DFT results

the study of adsorption in the RPA (on RPBE's orbitals and structures) predicts that the (010) Ho2 Pb1 Pd2 surface (Cmmm, No. 65) has a RPA energy of CO bound to a single surface atom minus that at its lowest-energy other site of 0.36 eV.